1. Fe5Sr6O15 (space group P1, triclinic): r2SCAN+U electron effective mass 12.00 m0
2. HfDy3Na3S8 (space group R-3m, rhombohedral): r2SCAN meta-GGA electron effective mass 0.66 m0
3. Zn2InO6P (space group C2/c, monoclinic): r2SCAN meta-GGA electron effective mass 0.35 m0
4. Ni2Ba2CsH11 (space group I4/mmm, tetragonal): r2SCAN meta-GGA electron effective mass 0.37 m0
5. MnBr2 (manganese(II) bromide) (space group P-3m1, trigonal): r2SCAN+U+rVV10 electron effective mass 1.60 m0
6. ScGdBa3S6 (space group R-3c, rhombohedral): r2SCAN+rVV10 electron effective mass 1.00 m0
7. OsCa2IO6 (space group C2/m, monoclinic): r2SCAN meta-GGA electron effective mass 1.50 m0
8. AuLa3GeSe7 (space group P6_3, hexagonal): r2SCAN+rVV10 electron effective mass 0.65 m0
9. PuCl6 (space group R-3, rhombohedral): r2SCAN+rVV10 electron effective mass 14.00 m0
10. C26H32N2NiO2S4 (space group P-1, triclinic): r2SCAN+rVV10 electron effective mass 12.00 m0
11. C6H6O3 (space group P-1, triclinic): r2SCAN+rVV10 electron effective mass 3.50 m0
12. IrRh2K3O6 (space group C2/m, monoclinic): r2SCAN meta-GGA electron effective mass 2.10 m0